Simulation summary

Be2ZnSe3 (Cc, No. 9), lithium incorporated on the zinc sublattice (Li_Zn) by HSE06 hybrid DFT => transition level above valence band (0/-1) 0.10 eV, transition level below conduction band (0/-1) 3.43 eV